Computed values

zinc scandium oxide Zn₂Sc₂O₅ (P2₁) by r²SCAN → total magnetic moment per atom 0.00 μ_B/atom